Simulation summary

Compound  Symmetry  Method  Result
CoPdIrO6  P-31c  r2SCAN+U  plasma frequency 0.36 eV; rms Fermi velocity 0.95 ×10⁵ m/s; resistivity times mean free path 456 ×10⁻¹⁶ Ω m²; lowest plasma frequency 0.21 eV; highest plasma frequency 0.41 eV; resistivity times mean free path along best axis 379 ×10⁻¹⁶ Ω m²
hexagonal Y3Hf3Rh9Si2  P-62m  DFT-r2SCAN  plasma frequency 3.09 eV; rms Fermi velocity 5.13 ×10⁵ m/s; resistivity times mean free path 27.3 ×10⁻¹⁶ Ω m²; lowest plasma frequency 1.53 eV; highest plasma frequency 4.91 eV; resistivity times mean free path along best axis 11.5 ×10⁻¹⁶ Ω m²
hexagonal Nb4C3S  P63/mmc  DFT-r2SCAN  plasma frequency 4.48 eV; rms Fermi velocity 5.28 ×10⁵ m/s; resistivity times mean free path 13.5 ×10⁻¹⁶ Ω m²; lowest plasma frequency 2.95 eV; highest plasma frequency 5.07 eV; resistivity times mean free path along best axis 10.8 ×10⁻¹⁶ Ω m²
La6AgTe5  C2/m  r2SCAN+rVV10  plasma frequency 2.02 eV; rms Fermi velocity 2.95 ×10⁵ m/s; resistivity times mean free path 38.6 ×10⁻¹⁶ Ω m²; lowest plasma frequency 1.88 eV; highest plasma frequency 2.14 eV; resistivity times mean free path along best axis 34.1 ×10⁻¹⁶ Ω m²
orthorhombic LaPd2Al  Pnma  DFT-r2SCAN  plasma frequency 2.66 eV; rms Fermi velocity 3.40 ×10⁵ m/s; resistivity times mean free path 25.6 ×10⁻¹⁶ Ω m²; lowest plasma frequency 2.53 eV; highest plasma frequency 2.82 eV; resistivity times mean free path along best axis 22.9 ×10⁻¹⁶ Ω m²
orthorhombic NaNiPu2S4  Cmcm  DFT-r2SCAN  plasma frequency 1.16 eV; rms Fermi velocity 1.71 ×10⁵ m/s; resistivity times mean free path 66.2 ×10⁻¹⁶ Ω m²; lowest plasma frequency 0.67 eV; highest plasma frequency 1.61 eV; resistivity times mean free path along best axis 36.9 ×10⁻¹⁶ Ω m²
tetragonal Pd12AgAl3  P4/mmm  DFT-r2SCAN  plasma frequency 4.08 eV; rms Fermi velocity 3.48 ×10⁵ m/s; resistivity times mean free path 12.6 ×10⁻¹⁶ Ω m²; lowest plasma frequency 3.84 eV; highest plasma frequency 4.19 eV; resistivity times mean free path along best axis 11.9 ×10⁻¹⁶ Ω m²
tetragonal GdOs2Al2B  P4/mmm  DFT-r2SCAN  plasma frequency 3.52 eV; rms Fermi velocity 4.72 ×10⁵ m/s; resistivity times mean free path 20.0 ×10⁻¹⁶ Ω m²; lowest plasma frequency 3.32 eV; highest plasma frequency 3.89 eV; resistivity times mean free path along best axis 18.9 ×10⁻¹⁶ Ω m²
Hf4AgSi4  C2/m  DFT-r2SCAN  plasma frequency 3.20 eV; rms Fermi velocity 4.58 ×10⁵ m/s; resistivity times mean free path 23.1 ×10⁻¹⁶ Ω m²; lowest plasma frequency 3.06 eV; highest plasma frequency 3.44 eV; resistivity times mean free path along best axis 20.1 ×10⁻¹⁶ Ω m²
tetragonal YW2Si2C  P4/mmm  DFT-r2SCAN  plasma frequency 4.27 eV; rms Fermi velocity 5.41 ×10⁵ m/s; resistivity times mean free path 15.1 ×10⁻¹⁶ Ω m²; lowest plasma frequency 3.76 eV; highest plasma frequency 4.50 eV; resistivity times mean free path along best axis 13.9 ×10⁻¹⁶ Ω m²
Nb12Sn3Sb  Pmmm  DFT-r2SCAN  plasma frequency 2.94 eV; rms Fermi velocity 1.99 ×10⁵ m/s; resistivity times mean free path 13.4 ×10⁻¹⁶ Ω m²; lowest plasma frequency 2.92 eV; highest plasma frequency 2.96 eV; resistivity times mean free path along best axis 13.2 ×10⁻¹⁶ Ω m²
orthorhombic ZrTi2N4  Cmcm  DFT-r2SCAN  plasma frequency 1.26 eV; rms Fermi velocity 3.20 ×10⁵ m/s; resistivity times mean free path 103 ×10⁻¹⁶ Ω m²; lowest plasma frequency 1.01 eV; highest plasma frequency 1.50 eV; resistivity times mean free path along best axis 68.1 ×10⁻¹⁶ Ω m²
orthorhombic MnCo2Ni5  Fmm2  DFT-r2SCAN  plasma frequency 5.67 eV; rms Fermi velocity 4.37 ×10⁵ m/s; resistivity times mean free path 9.85 ×10⁻¹⁶ Ω m²; lowest plasma frequency 5.50 eV; highest plasma frequency 5.96 eV; resistivity times mean free path along best axis 7.81 ×10⁻¹⁶ Ω m²
rhombohedral Sc2Fe3Ru  R-3m  DFT-r2SCAN  plasma frequency 3.33 eV; rms Fermi velocity 3.61 ×10⁵ m/s; resistivity times mean free path 17.7 ×10⁻¹⁶ Ω m²; lowest plasma frequency 3.03 eV; highest plasma frequency 3.88 eV; resistivity times mean free path along best axis 14.3 ×10⁻¹⁶ Ω m²
trigonal BaMgPd2Zn2  P-3m1  DFT-r2SCAN  plasma frequency 4.92 eV; rms Fermi velocity 6.79 ×10⁵ m/s; resistivity times mean free path 14.5 ×10⁻¹⁶ Ω m²; lowest plasma frequency 3.34 eV; highest plasma frequency 5.54 eV; resistivity times mean free path along best axis 11.9 ×10⁻¹⁶ Ω m²
Cu14GaSi  Amm2  DFT-r2SCAN  plasma frequency 6.37 eV; rms Fermi velocity 7.73 ×10⁵ m/s; resistivity times mean free path 10.1 ×10⁻¹⁶ Ω m²; lowest plasma frequency 6.03 eV; highest plasma frequency 6.82 eV; resistivity times mean free path along best axis 9.56 ×10⁻¹⁶ Ω m²
monoclinic Mg3CrHf2N6  C2/m  DFT-r2SCAN  plasma frequency 1.29 eV; rms Fermi velocity 1.60 ×10⁵ m/s; resistivity times mean free path 54.8 ×10⁻¹⁶ Ω m²; lowest plasma frequency 0.54 eV; highest plasma frequency 1.60 eV; resistivity times mean free path along best axis 37.7 ×10⁻¹⁶ Ω m²
BaSrAg4  Immm  DFT-r2SCAN  plasma frequency 4.20 eV; rms Fermi velocity 7.45 ×10⁵ m/s; resistivity times mean free path 21.4 ×10⁻¹⁶ Ω m²; lowest plasma frequency 3.48 eV; highest plasma frequency 4.62 eV; resistivity times mean free path along best axis 18.3 ×10⁻¹⁶ Ω m²
NdMg  Pm-3m  DFT-r2SCAN  plasma frequency 3.44 eV; rms Fermi velocity 3.49 ×10⁵ m/s; resistivity times mean free path 16.0 ×10⁻¹⁶ Ω m²
tetragonal Y2Pt4ZnAl3  P-4m2  DFT-r2SCAN  plasma frequency 4.48 eV; rms Fermi velocity 5.49 ×10⁵ m/s; resistivity times mean free path 14.0 ×10⁻¹⁶ Ω m²; lowest plasma frequency 3.43 eV; highest plasma frequency 4.93 eV; resistivity times mean free path along best axis 11.4 ×10⁻¹⁶ Ω m²
tetragonal LaYAgZn  P4mm  DFT-r2SCAN  plasma frequency 3.52 eV; rms Fermi velocity 4.35 ×10⁵ m/s; resistivity times mean free path 18.0 ×10⁻¹⁶ Ω m²; lowest plasma frequency 3.26 eV; highest plasma frequency 3.65 eV; resistivity times mean free path along best axis 16.9 ×10⁻¹⁶ Ω m²
orthorhombic La3As2Te  Immm  r2SCAN+rVV10  plasma frequency 3.52 eV; rms Fermi velocity 6.70 ×10⁵ m/s; resistivity times mean free path 26.9 ×10⁻¹⁶ Ω m²; lowest plasma frequency 3.37 eV; highest plasma frequency 3.64 eV; resistivity times mean free path along best axis 25.7 ×10⁻¹⁶ Ω m²
tetragonal HfNi5Sb  P4/mmm  DFT-r2SCAN  plasma frequency 2.30 eV; rms Fermi velocity 2.40 ×10⁵ m/s; resistivity times mean free path 25.6 ×10⁻¹⁶ Ω m²; lowest plasma frequency 1.98 eV; highest plasma frequency 2.45 eV; resistivity times mean free path along best axis 22.4 ×10⁻¹⁶ Ω m²
orthorhombic LaY6Ni3  Cmc21  DFT-r2SCAN  plasma frequency 1.03 eV; rms Fermi velocity 1.12 ×10⁵ m/s; resistivity times mean free path 57.5 ×10⁻¹⁶ Ω m²; lowest plasma frequency 0.93 eV; highest plasma frequency 1.12 eV; resistivity times mean free path along best axis 53.4 ×10⁻¹⁶ Ω m²